First-principles data

* La5Ag2Sn (I4/mcm), neutral La vacancy (14-fold site), 32-atom cell, from the pure elements: HSE06 (remark: doubtful: it includes the strain energy of another functional's geometry) formation energy E<sub>f</sub> 1.35 eV
* trigonal LuPdAs (No. 157), neutral hydrogen interstitial defect (H<sub>i</sub>), 27-atom supercell, elemental reference states: PBEsol formation energy E<sub>f</sub> 0.67 eV
* trigonal HfOsAs (No. 157), neutral vacant osmium site (Va<sub>Os</sub>), 27-atom supercell, elemental reference states: AM05 (remark: doubtful: it includes the strain energy of another functional's geometry) formation energy E<sub>f</sub> 0.34 eV
* tetragonal Zr<sub>2</sub>AgIn (No. 139), neutral vacant silver site (Va<sub>Ag</sub>), 32-atom supercell, elemental reference states: PBEsol formation energy E<sub>f</sub> 1.90 eV
* trigonal Hf<sub>2</sub>TiSnS<sub>8</sub> (No. 156), neutral titanium on the hafnium site (Ti<sub>Hf</sub>) (site 1 of 2), 36-atom supercell, elemental reference states: HSE06+D3(BJ) (remark: doubtful: it includes the strain energy of another functional's geometry) formation energy E<sub>f</sub> 1.13 eV
* hexagonal BaNi<sub>3</sub>Zn<sub>2</sub> (No. 191), neutral vacant zinc site (Va<sub>Zn</sub>), 36-atom supercell, elemental reference states: r²SCAN+rVV10 formation energy E<sub>f</sub> 1.58 eV
* trigonal Ti<sub>3</sub>WAl<sub>2</sub>C<sub>2</sub> (No. 156), neutral aluminum on the carbon site (Al<sub>C</sub>) (next to 6 Ti), 32-atom supercell, elemental reference states: AM05 (remark: doubtful: it includes the strain energy of another functional's geometry) formation energy E<sub>f</sub> 6.25 eV
* La2Ni4AlP3 (P-4m2), neutral P vacancy (4-fold site), 30-atom cell, from the pure elements: r2SCAN formation energy E<sub>f</sub> 3.51 eV